DFT results

DFT-r2SCAN predicts that intermetallic ScRh2Sn2 [#59] has an elastic constant (C44) of 50.6 GPa, an elastic constant (C55) of 64.0 GPa and an elastic constant (C66) of 65.0 GPa.

r2SCAN+rVV10 predicts that PtC10N2H8Cl2F2 [#2] has an elastic constant (C45) of 2.4 GPa, an elastic constant (C46) of 0.1 GPa and an elastic constant (C56) of -1.3 GPa.